Computed values

| crystal | space group | case | method | remark | result |
|---|---|---|---|---|---|
| reduced-density amorphous InGaZnO4 (ρ = 4.75 g cm⁻³) | - | Zn atom (neighbours O at 1.81, 1.83 and 2.15 Å; nearest metal Ga at 3.22 Å; 4.5 Å from the defect) at an O vacancy (charge +1; the missing O was bonded to 3 In and 1 Ga; nearest metals In at 2.3 Å, Ga at 2.3 Å, In at 2.4 Å, In at 2.5 Å and In at 3.6 Å) | HSE06 on r2SCAN geometries | a learned potential made the glass; this form is never the stable one in HSE06 | net s spin on the atom (in its PAW sphere) -0.002 electrons; net p spin on the atom (in its PAW sphere) -0.002 electrons; net d spin on the atom (in its PAW sphere) 0.002 electrons |
| Si | - | complex of substitutional B and a Cr interstitial defect (B_Si–Cr_i), charge +1, spin 2, about Cs symmetry, nucleus: Si with 4 Si at 2.35 to 2.36 Å, 4.81 Å from the atom with the most spin, mean of 3 alike | r2SCAN on HSE06 geometries | - | net spin on the atom (in its Voronoi cell) 0.016 electrons |
| ZnO in the flat-layer P6_3/mmc-type hexagonal structure (planarity imposed), 16.7% of cation sites occupied by Sr | - | relaxed lattice parameters and positions (zero stress), one Zn40Sr8O48 SQS, no configurational averaging | HSE06 on r2SCAN+rVV10 geometries | not checked against measurements | highest filled level relative to the wurtzite phase's (aligned at the anions) 0.05 eV; lowest empty level relative to the wurtzite phase's (aligned at the anions) 0.02 eV |
| a free-standing (001) film of 2 cation layers cut from polar orthorhombic (Pca21) ZrO2 | - | polar axis c, with 1 × (OH⁻ added on the positive face and H⁺ added on the negative face) per 27 Å² cell | r2SCAN+rVV10 | not checked against measurements; it may have no barrier to the lower form; only metastable | surface stress along the cell's 5.06 Å edge (positive if tensile) 1.06 N/m; surface stress perpendicular to the cell's 5.06 Å edge (positive if tensile) -0.54 N/m; magnitude of the shear surface stress along the cell's 5.06 Å edge 2.37 N/m |
| AlMe2Cl adsorbed on hydroxylated monoclinic HfO2(-111), with 2.3 terminal OH and 2.3 bridging OH per nm² | - | non-dissociative adsorption, θ = 0.76 nm⁻² | rev-vdW-DF2//r2SCAN+rVV10 | not checked against measurements | adsorption energy (against half a free [AlMe2Cl]2 molecule) -1.43 eV |
| H abstraction from CH3OH* by Me-amd* yielding CH3O* and HMe-amd* on the (0001) surface of ruthenium | - | HMe-amd: N,N'-dimethylacetamidine, Me-amd: N,N'-dimethylacetamidinate | harmonic transition-state theory on RPBE//rev-vdW-DF2 | - | log10 of the forward rate constant in s⁻¹ (200 °C, per site at unit coverages) 7.7; log10 of the forward rate constant in s⁻¹ (300 °C, per site at unit coverages) 8.3; log10 of the forward rate constant in s⁻¹ (400 °C, per site at unit coverages) 8.6; log10 of the backward rate constant in s⁻¹ (300 °C, per site at unit coverages) 10.1 |
| (101) surface of α-cristobalite SiO2 with a single-silanol density of 4.9 nm⁻² | - | N atom (in C2H7NSi; bonded to 2 C and Si; accepting an H bond from O) of the adsorbed product of the step O-SiH(NMe2)2* + H → O-SiH(NMe2)* + HNMe2 (earlier: SiH(NMe2)3 binds at O-H and loses NMe2 as HNMe2), coverage = 0.61/nm2 | r2SCAN+rVV10 | the product may have lower forms | bond length N-C 1.47 Å; bond length N-Si 1.75 Å; hydrogen-bond length from H to its acceptor (accepted from O) 1.65 Å; height above the adsorbate-free surface's top heavy atom 1.7 Å |
| CH3C(O)2CHC(CH3)O on Rh(111) | - | - | rev-vdW-DF2 | this method missed its lab check | formation energy (against CH4(g), H2O(g) and H2(g)) 5.24 eV |
| Bi-doped Si3Ge (P-4m2, 6.25% of Ge sites substituted, 7.5×10²⁰ cm⁻³) | - | atomically ordered alloy, neutral dopants on a regular lattice, r2SCAN cell of the dopant-free crystal, SOC off | r2SCAN | not checked against measurements | shift of the valence band edge on doping (aligned at the host's cores) -0.028 eV; spectral weight kept by the valence band edge 99 %; share of the valence band edge on Bi 2.7 %; shift of the conduction band edge on doping (aligned at the host's cores) -0.198 eV; spectral weight kept by the conduction band edge 88 %; share of the conduction band edge on Bi 8.0 % |
| clean W(110) | - | F atom (bonded to 2 W of the surface; one of 2 alike) of reacted XeF2 (split into Xe (on W) and 2 × F (on W)), coverage = 0.88/nm2 | r2SCAN+rVV10 | other products may be lower | shortest bond length F-W (to the surface) 2.11 Å; longest bond length F-W (to the surface) 2.13 Å; height above the adsorbate-free surface's top heavy atom 1.6 Å |
| B substituting for one Ni atom at a depth of 1.6 Å in Ni/Si-terminated NiSi(010) | - | axis convention b < a < c, B relaxes away from the substitutional site | BEEF-vdW on rescaled rev-vdW-DF2 geometries | the same calculation in rev-vdW-DF2 missed its lab check on pure metals | substitution energy (B taken from gaseous BH3 minus 3/2 H2, Ni returned to ferromagnetic solid Ni) 1.38 eV; segregation energy (from the like site 5.0 Å deep, negative if this site is favored) -0.57 eV |
| Cu substituting for Mo at the coincidence interface of tetragonal MoSi2(110) with Ti-terminated TiN(111) | - | substituting on the most open Mo site, one solute atom per 0.71 nm², matched at 4:9 surface cells, rotated by 0.1°, TiN strained by 0.9% and 0.6% | r2SCAN | not checked against measurements; an idealized interface, with no sites tried inside the TiN | segregation energy from a substitutional site in bulk MoSi2 (negative if bound) -2.33 eV |
| the reaction MoH(CO)3* → MoH(CO)2* + CO* on Mo(110) | - | - | harmonic transition-state theory on optB88-vdW//rev-vdW-DF2 | the same calculation in rev-vdW-DF2 missed its lab check on barriers | log10 of the forward rate constant in s⁻¹ (200 °C) 10.6; log10 of the forward rate constant in s⁻¹ (300 °C) 11.0; log10 of the forward rate constant in s⁻¹ (400 °C) 11.2; log10 of the backward rate constant in s⁻¹ (300 °C, per site at unit coverages) 8.8 |
| scission of surface-bound BN into adsorbed B and N on the Si-terminated (011) plane of PtSi (Miller indices referred to axes with b < a < c) | - | - | rev-vdW-DF2 | not checked against measurements; the surface itself rearranges | reaction energy (each species adsorbed separately) 2.31 eV |
| PO(OMe)3 adsorbed on hydroxylated α-Al2O3(0001), with 15.3 bridging OH per nm² | - | non-dissociative adsorption, θ = 0.73 nm⁻² | RPBE-D3//r2SCAN+rVV10 | not checked against measurements | adsorption energy (negative if bound) -0.82 eV |
| amorphous In-Ga-Zn-O (In:Ga:Zn = 3:1:2) | - | O atom (neighbours Ga at 1.86 Å (which has 5 O), Zn at 1.96 Å (4 O), In at 2.08 Å (6 O); 2.16 Å from the defect) at an O vacancy (charge +2; the missing O was bonded to 2 In and 1 Ga; nearest metals In at 2.2 Å, In at 2.5 Å, Ga at 3.0 Å, Ga at 3.1 Å and In at 3.3 Å) | r2SCAN ΔSCF | not checked against measurements; a learned potential made the glass; includes a lasting rearrangement of the glass; without the cell's charged background, about 0.2 eV higher per unit of positive charge | core-level O 1s binding-energy shift (relative to its element's mean in the defect-free film) 0.01 eV |
| MoP | P-6m2 | isolated [0001] nanowire with a diameter of 1.18 nm, made, Mo12P12 per period, 24 atoms in total | PBEsol on rescaled r2SCAN geometries | this method missed its lab check on elements' work functions | work function 4.73 eV |
| HfZrO4 | Pc | F on O's site next to a vacancy of Zr, an ordered alloy, in its lowest form at each charge | HSE06 | its two charges lie on unlike sites or axes; not checked against measurements | transition level above the valence band top at a hydrostatic volume change of -1.5% (-1/-3) 1.746 eV; transition level above the valence band top at a hydrostatic volume change of +1.5% (-1/-3) 1.701 eV; transition level above the valence band top at -2% biaxial strain in the (001) plane (-1/-3) 1.788 eV; transition level above the valence band top at +2% biaxial strain in the (001) plane (-1/-3) 1.660 eV; transition level above the valence band top at -1% strain under uniaxial stress along [100] (-1/-3) 1.743 eV; transition level above the valence band top at +1% strain under uniaxial stress along [100] (-1/-3) 1.704 eV |
| the reaction cyclo[CH2CH2CH2CH2CH]* → cyclo[CH2CH2CH2CHCH]* + H* on Si-terminated hexagonal MoSi2(10-11) | - | - | RPBE//rev-vdW-DF2 | not checked against measurements | reaction energy (each species adsorbed separately) -0.11 eV |